| formula | symmetry | case | method | remark | result |
|---|---|---|---|---|---|
| TiZrN2 | C2/m | - | DFT (LDA) | - | volume 10.4 Å³ per atom |
| Mo3Pt5 | No. 55 | - | vdW-DF-cx | - | density of states within about 0.4 eV of the Fermi level 1.032 states/eV per atom |
| MnCo6 | C2/m | - | DFT-r2SCAN | - | net moment 1.97 μB per atom |
| In2GaAlN4 | No. 38 | - | WC | - | computed smallest direct gap 0.630 eV |
| VPd7 | No. 139 | biaxial ε∥ = +3%, (110) plane | WC | doubtful: the average over energy may be far from the value at the Fermi level itself, and can even change the other way | density of states within about 0.2 eV of the Fermi level 1.081 states/eV per atom |
| Ir7Ga | No. 225 | - | PET-MAD-S 1.6 (machine-learned potential) | - | energy of formation -0.07 eV per atom |
| SrPd3Au2 | No. 191 | - | DFT-PBEsol | without LO-TO splitting | top optical phonon 233 cm⁻¹ |
| HgZnO2 | R-3m | -2.4% biaxial strain in the (10-10) plane | DFT-HSE06 | doubtful: a label or description may not fit the structure that was computed | computed band gap 2.48 eV |
| CeSn | No. 221 | - | PBEsol+SOC | - | density of states within about 0.2 eV of the Fermi level 3.883 states/eV per atom; largest spin moment on one atom 0.876 μB; largest orbital moment on one atom, in size 0.521 μB; energy relative to the I41/amd structure 72.18 meV/atom |
| Hf2Nb3WN6 | No. 38 | - | DFT-HSE06 | - | density of states within about 0.4 eV of the Fermi level 0.237 states/eV per atom |
| HgGaCl4 | No. 2 | - | B3PW91 | - | computed smallest direct gap 4.451 eV |
| SrCaAg2O4 | No. 2 | - | sX-LDA | - | computed band gap 1.48 eV |